First-principles data

Formula  Symmetry  System  Theory  Remark  Surface energy σ [J/m2]
(110) InGeI3 surface  Cmcm, no. 63  4.1 Å film  MACE-MPA-0 (machine-learned potential)  doubtful: the cell's symmetry or starting geometry may have kept it from a lower structure  0.17